Simulation summary

Within r2SCAN meta-GGA, Cd2GeS4 (211) (space group I-42m) is found to have a surface energy of 0.4 J/m2.

The (11-2) surface plane of LaBiO4 (lanthanum bismuth oxide) (space group P21/c) was studied in r²SCAN+rVV10 (remark: perhaps lowered by a distortion), where its surface energy equals 1.0 J/m2.

Within r2SCAN meta-GGA, the (012) surface plane of NbPtGe (niobium platinum germanide) (space group Pnma) is found to have a surface energy of 1.7 J/m2.

Within r2SCAN meta-GGA, the (100) surface of L12 Fe3Ni (space group Pm-3m) is found to have a surface energy of 2.4 J/m2.